crystal  space group  method  remark  enthalpy of mixing ΔH_mix from the Cm end members Cd4ZnTe5 and Hg4ZnTe5 [meV atom⁻¹]
cadmium mercury zinc telluride (Cd3HgZnTe5)  P1  DFT-LDA  doubtful: it includes the strain energy of another functional's geometry  1.651
cadmium mercury zinc telluride (Cd3Hg5Zn2Te10)  P1  B3LYP  doubtful: it includes the strain energy of another functional's geometry  0.027